Computed values

[DFT-LDA] anatase TiO₂ with 3 Ti replaced by Te in a supercell of 8 formula units, single quasirandom supercell with P1 symmetry at zero stress, a ≤ b along the ideal anatase axes (remark: the same calculation in r2SCAN+rVV10 missed its lab check; the anatase cell is partly reconstructed; the cell is polar, so this may be a frozen ferroelectric's response): soft-mode frequency ωs in the a direction = 362 cm-1
[r2SCAN+rVV10] Pb-doped Sr₄Ti₃O₁₀ (Ruddlesden-Popper phase, 1 Sr replaced per 2 formula units), zero-stress equilibrium, P1 structure, high-symmetry RP parent axes a ≤ b (remark: this method missed its lab check; the cell is polar, so this may be a frozen ferroelectric's response): soft-mode frequency ωs in the a direction = 73 cm-1, soft-mode frequency (E ∥ b) = 64 cm-1, ω_soft (E ∥ c) = 89 cm-1, soft-mode dielectric strength normalised to the sum over all polar phonons (E ∥ a) = 0.27, fraction of the b-axis ionic permittivity due to the soft mode = 0.17, soft-mode dielectric strength normalised to the sum over all polar phonons (E ∥ c) = 0.12
[DFT (PBEsol)] (111)-oriented CaTiO₃/CaHfO₃ perovskite superlattice, alternating 3 and 1 cation layers, zero stress, space group P21/c, pseudocubic axes with a ≤ b ≤ c (remark: the same calculation in r2SCAN+rVV10 missed its lab check): soft-mode frequency ωs in the a direction = 85 cm-1, soft-mode frequency (E ∥ b) = 99 cm-1, ω_soft (E ∥ c) = 99 cm-1, soft-mode dielectric strength normalised to the sum over all polar phonons (E ∥ a) = 0.10, fraction of the b-axis ionic permittivity due to the soft mode = 0.37, soft-mode dielectric strength normalised to the sum over all polar phonons (E ∥ c) = 0.37
[DFT-LDA] perovskite-phase SrZrO₃ with 1 yttrium and 1 niobium co-substituted for zirconium in every 8 formula units, most stable configuration found, fully relaxed, P1̄ symmetry, pseudocubic a ≤ b ≤ c (remark: the same calculation in r2SCAN+rVV10 missed its lab check): soft-mode frequency ωs in the a direction = 75 cm-1, soft-mode frequency (E ∥ b) = 91 cm-1, ω_soft (E ∥ c) = 154 cm-1, soft-mode dielectric strength normalised to the sum over all polar phonons (E ∥ a) = 0.14, fraction of the b-axis ionic permittivity due to the soft mode = 0.28, soft-mode dielectric strength normalised to the sum over all polar phonons (E ∥ c) = 0.17
[DFT (PBEsol)] perovskite BaTiO3 with 1 Cd for Ba in 8 formula units, stress-free, space group Amm2, pseudocubic axes a ≤ b ≤ c (remark: the same calculation in r2SCAN+rVV10 missed its lab check; functionals give different space groups; the cell is polar, so this may be a frozen ferroelectric's response): soft-mode frequency ωs in the a direction = 30 cm-1, soft-mode frequency (E ∥ b) = 45 cm-1, ω_soft (E ∥ c) = 45 cm-1, soft-mode dielectric strength normalised to the sum over all polar phonons (E ∥ a) = 0.97, fraction of the b-axis ionic permittivity due to the soft mode = 0.23, soft-mode dielectric strength normalised to the sum over all polar phonons (E ∥ c) = 0.23
[DFT-LDA] rock-salt MgO:Ti,Li with 2 Ti_Mg and 4 Li_Mg in 16 formula units, most stable configuration found, fully relaxed, C2/m symmetry, pseudocubic a ≤ b ≤ c (remark: the same calculation in r2SCAN+rVV10 missed its lab check): soft-mode frequency ωs in the a direction = 259 cm-1, soft-mode frequency (E ∥ b) = 259 cm-1, ω_soft (E ∥ c) = 199 cm-1, soft-mode dielectric strength normalised to the sum over all polar phonons (E ∥ a) = 0.10, fraction of the b-axis ionic permittivity due to the soft mode = 0.10, soft-mode dielectric strength normalised to the sum over all polar phonons (E ∥ c) = 0.20
[DFT (PBEsol)] perovskite SrTiO₃ with 2 Sr replaced by Ba and 2 Ti by Hf in a supercell of 8 formula units, Cc (No. 9), one stress-free SQS cell, pseudocubic setting with a ≤ b ≤ c (remark: the same calculation in r2SCAN+rVV10 missed its lab check; the cell is polar, so this may be a frozen ferroelectric's response; omits the quantum motion that keeps real SrTiO3 non-polar): soft-mode frequency ωs in the a direction = 173 cm-1, soft-mode frequency (E ∥ b) = 173 cm-1, ω_soft (E ∥ c) = 81 cm-1, soft-mode dielectric strength normalised to the sum over all polar phonons (E ∥ a) = 0.14, fraction of the b-axis ionic permittivity due to the soft mode = 0.14, soft-mode dielectric strength normalised to the sum over all polar phonons (E ∥ c) = 0.11
[r2SCAN+rVV10] rock-salt MgO:Ga,Li with 1 Ga_Mg and 1 Li_Mg in 16 formula units, most stable configuration found, fully relaxed, I4/mmm symmetry, pseudocubic a ≤ b ≤ c (remark: this method missed its lab check): soft-mode frequency ωs in the a direction = 377 cm-1, soft-mode frequency (E ∥ b) = 377 cm-1, ω_soft (E ∥ c) = 374 cm-1, soft-mode dielectric strength normalised to the sum over all polar phonons (E ∥ a) = 0.18, fraction of the b-axis ionic permittivity due to the soft mode = 0.18, soft-mode dielectric strength normalised to the sum over all polar phonons (E ∥ c) = 0.20
[r2SCAN+rVV10] perovskite SrTiO₃ with 1 Sr replaced by Ca and 1 Ti by Zr in a supercell of 8 formula units, SG P1, 1 SQS cell, unstressed, pc axes a ≤ b ≤ c (remark: this method missed its lab check; the perovskite cell's tilts and polarity may come from its cation order; the cell is polar, so this may be a frozen ferroelectric's response; omits the quantum motion that keeps real SrTiO3 non-polar): soft-mode frequency ωs in the a direction = 131 cm-1, soft-mode frequency (E ∥ b) = 86 cm-1, ω_soft (E ∥ c) = 71 cm-1, soft-mode dielectric strength normalised to the sum over all polar phonons (E ∥ a) = 0.13, fraction of the b-axis ionic permittivity due to the soft mode = 0.22, soft-mode dielectric strength normalised to the sum over all polar phonons (E ∥ c) = 0.11
[r2SCAN+rVV10] Gd-substituted rutile TiO₂ with interstitial hydrogen (16-f.u. supercell, 1 Gd_Ti, 1 H_i), space group P1, lowest-energy configuration sampled, fully relaxed at zero pressure, a ≤ b in the parent rutile frame (remark: this method missed its lab check; the rutile cell can't hold a distortion that may lower it; the cell is polar, so this may be a frozen ferroelectric's response; undoped rutile TiO2 comes out much too soft): soft-mode frequency ωs in the a direction = 51 cm-1, soft-mode frequency (E ∥ b) = 55 cm-1, ω_soft (E ∥ c) = 82 cm-1, soft-mode dielectric strength normalised to the sum over all polar phonons (E ∥ a) = 0.12, fraction of the b-axis ionic permittivity due to the soft mode = 0.27, soft-mode dielectric strength normalised to the sum over all polar phonons (E ∥ c) = 0.26
[DFT (PBEsol)] anatase TiO₂ co-doped with 2 In and 1 W on Ti sites per 16 formula units, most favorable arrangement found, C2 symmetry, no external stress, a ≤ b in the ideal anatase frame (remark: the same calculation in r2SCAN+rVV10 missed its lab check; the cell is polar, so this may be a frozen ferroelectric's response): soft-mode frequency ωs in the a direction = 234 cm-1, soft-mode frequency (E ∥ b) = 234 cm-1, ω_soft (E ∥ c) = 317 cm-1, soft-mode dielectric strength normalised to the sum over all polar phonons (E ∥ a) = 0.24, fraction of the b-axis ionic permittivity due to the soft mode = 0.24, soft-mode dielectric strength normalised to the sum over all polar phonons (E ∥ c) = 0.30
[DFT (PBEsol)] B/F co-substituted rutile TiO₂ (1 Ti-site B and 1 O-site F per 16 f.u.), space group P1, lowest-energy configuration sampled, fully relaxed at zero pressure, a ≤ b in the parent rutile frame (remark: the same calculation in r2SCAN+rVV10 missed its lab check; the rutile cell can't hold a distortion that may lower it; the cell is polar, so this may be a frozen ferroelectric's response; undoped rutile TiO2 comes out much too soft): soft-mode frequency ωs in the a direction = 75 cm-1, soft-mode frequency (E ∥ b) = 79 cm-1, ω_soft (E ∥ c) = 68 cm-1, soft-mode dielectric strength normalised to the sum over all polar phonons (E ∥ a) = 0.20, fraction of the b-axis ionic permittivity due to the soft mode = 0.21, soft-mode dielectric strength normalised to the sum over all polar phonons (E ∥ c) = 0.36
[DFT-LDA] Cd-doped rock-salt MgO (1 Cd replacing Mg in 16 formula units), pseudocubic axes with a ≤ b ≤ c, stress-free Im-3m structure (remark: the same calculation in r2SCAN+rVV10 missed its lab check): soft-mode frequency ωs in the a direction = 342 cm-1, soft-mode frequency (E ∥ b) = 342 cm-1, ω_soft (E ∥ c) = 342 cm-1, soft-mode dielectric strength normalised to the sum over all polar phonons (E ∥ a) = 0.29, fraction of the b-axis ionic permittivity due to the soft mode = 0.29, soft-mode dielectric strength normalised to the sum over all polar phonons (E ∥ c) = 0.29
[DFT-LDA] anatase TiO2 with 1 Dy for Ti and 1 interstitial H in 16 formula units, lowest arrangement found, stress-free, space group P1, the ideal anatase cell's axes a ≤ b (remark: the same calculation in r2SCAN+rVV10 missed its lab check; functionals disagree on whether it's polar; the cell is polar, so this may be a frozen ferroelectric's response): soft-mode frequency ωs in the a direction = 249 cm-1, soft-mode frequency (E ∥ b) = 249 cm-1, ω_soft (E ∥ c) = 331 cm-1, soft-mode dielectric strength normalised to the sum over all polar phonons (E ∥ a) = 0.22, fraction of the b-axis ionic permittivity due to the soft mode = 0.20, soft-mode dielectric strength normalised to the sum over all polar phonons (E ∥ c) = 0.14
[DFT (PBEsol)] perovskite SrTiO₃ with 2 Sr replaced by Bi and 2 Ti by Sc in a supercell of 8 formula units, Cc (No. 9), one stress-free SQS cell, pseudocubic setting with a ≤ b ≤ c (remark: the same calculation in r2SCAN+rVV10 missed its lab check; the cell is polar, so this may be a frozen ferroelectric's response; omits the quantum motion that keeps real SrTiO3 non-polar): soft-mode frequency ωs in the a direction = 41 cm-1, soft-mode frequency (E ∥ b) = 287 cm-1, ω_soft (E ∥ c) = 287 cm-1, soft-mode dielectric strength normalised to the sum over all polar phonons (E ∥ a) = 0.21, fraction of the b-axis ionic permittivity due to the soft mode = 0.08, soft-mode dielectric strength normalised to the sum over all polar phonons (E ∥ c) = 0.08
[r2SCAN+rVV10] a (001) superlattice of perovskite SrTiO3 and SrZrO3, 2 and 2 cation planes in turn, stress-free, space group Pmc21, pseudocubic axes a ≤ b (remark: this method missed its lab check; the cell is polar, so this may be a frozen ferroelectric's response; omits the quantum motion that keeps real SrTiO3 non-polar): soft-mode frequency ωs in the a direction = 262 cm-1, soft-mode frequency (E ∥ b) = 262 cm-1, ω_soft (E ∥ c) = 115 cm-1, soft-mode dielectric strength normalised to the sum over all polar phonons (E ∥ a) = 0.15, fraction of the b-axis ionic permittivity due to the soft mode = 0.15, soft-mode dielectric strength normalised to the sum over all polar phonons (E ∥ c) = 0.23